Calculated properties

| crystal | system | functional | minimum nonbonded Pt(ads)···H(surf) distance [angstrom] | largest Δd(Pt-C) on adsorption [angstrom] |
|---|---|---|---|---|
| Pt(MeCp)Me3 adsorbed on β-Si3N4(0001) with 6.0 NH2 and 6.0 NH per nm² | coverage 0.67 per nm², intact | r2SCAN+rVV10 | 3.03 | -0.020 |